At the r2SCAN+rVV10 level, an isolated slab with 4 metal-atom layers built from bulk P42/nmc ZrO2 in the (001) orientation (indexed with a = 3.6 Å, b = 3.6 Å, c = 5.2 Å, coverage of 2 H2O per 26 Å² on each surface) (remark: not checked against measurements; it may have no barrier to the lower form; only metastable) shows a surface stress fxx (x along the 5.08 Å cell edge, tensile > 0) of -0.48 N/m, a surface stress perpendicular to the 5.08 Å cell edge (tensile positive) of -0.40 N/m and a magnitude of the surface stress fxy (x along the 5.08 Å cell edge) of 1.84 N/m.